bare Ru(0001) slab, reaction HfCpCl3 → Hf(C5H5)Cl2* + Cl* (HfCpCl3 = trichloro(cyclopentadienyl)hafnium) at a full inhibitor layer of butanethiol (bound by BuSH → C4H9S* + ½ H2; 5.7 per nm²), less one molecule per cell,, 1.57 nm² slab cell, gas phase at 10 Pa by transition-state theory on r2SCAN+rVV10 (remark: not checked against measurements; from a constrained structure, not a true saddle; the inhibitors move aside, over an unknown barrier; the top may be a constrained point on the way into the layer; with estimated vibrations) → log10 of the prefactor of the reaction from the adsorbed state in s⁻¹ (250 °C) 12.1, log10 of the rate constant of the reaction from the adsorbed state in s⁻¹ (250 °C) -0.2
bare W(110) slab, reaction Si(nPr)Cl3 → SiC3H7Cl* + Cl* + Cl* (in which further bonds part too; Si(nPr)Cl3 = trichloro(propyl)silane), 1.13 nm² slab cell, gas phase at 10 Pa by transition-state theory on r2SCAN+rVV10 (remark: this method missed its lab check on sticking probabilities; a lower path may exist) → log10 of the prefactor of the reaction from the adsorbed state in s⁻¹ (250 °C) 12.6, log10 of the rate constant of the reaction from the adsorbed state in s⁻¹ (250 °C) 9.0